Simulation summary

When a Mg dopant on a P site in beta-cadmium diphosphide in P4_32_12, #96 is calculated with the study of a defect (r2SCAN, along one configuration coordinate), the defect emission linewidth (FWHM) at T = 300 K is 0.26 eV and the Huang-Rhys factor of the defect is 12.3.
We ran HSE06 hybrid DFT on Sr4MoO6 in R-3c and found that its theoretical VBM–CBM gap is 1.79 eV.
We ran r2SCAN meta-GGA on SrWN3 in C2/c, #15 and found that its net magnetization is 0.00 μB per atom.
We ran RPBE on a (0001) slab of AcHf2N3 in P6_3/mmc, #194 and found that its RPBE molecular adsorption energy of N2 is -0.54 eV.